Task: estimate the DFT (PBE) result for In6As5Sb (Pm) (+3% shear strain between [010] and [100]).
Answer: energy relative to the unstrained cell 2.151 meV/atom and shear stress 0.760 GPa

Q: What does rigid-ion Morse (force field) give for ordered Ba0.5Ca0.5TiO3 (Imm2) (-3% uniaxial deformation along [100]) (remark: doubtful)?
A: The energy relative to the unstrained cell is 9.195 meV/atom and the uniaxial stress, positive in tension is -8.248 GPa.